Cl-covered Ge(001)-2×1, reaction SiH2(g) + Cl* → SiH2Cl* (insertion in a surface bond) at a surface Sn atom next to Ge, 2.56 nm² cell by r2SCAN+rVV10 -> Si-Sn bond length of the newly formed bond in the product 2.60 angstrom, Si-Cl bond length of the newly formed bond in the product 2.04 angstrom